Computed values

formula & space group & theory & volume [Å³ per atom] \\
\hline
hexagonal MoVS$_{2}$Se$_{2}$ & P-6m2, hexagonal & r2SCAN+D3(BJ) & 18.9 \\
orthorhombic Y$_{2}$Ni$_{2}$Ga & Immm, orthorhombic & HSE & 18.4 \\